{"formula": "Cr₃W₃B₈", "sg": "P1̄", "xc": "BEEF-vdW", "remark": "doubtful: it includes the strain energy of another functional's geometry", "energy relative to the composition-weighted average of Cr₃B₄ and W₃B₄ in their Immm forms [meV per atom]": 3.678}